Calculated properties

At the MACE-MPA-0 (machine-learned potential) level, CdZn$_{3}$Se$_{4}$ in Amm2 shows a volume per atom of 25.3 A^3/atom.
At the PBEsol level, Cs$_{3}$LuCl$_{3}$Br$_{3}$ in R3m (at 1.5 GPa) shows a hole effective mass m$_{h}$* harmonically averaged over directions of 2.071 m_0.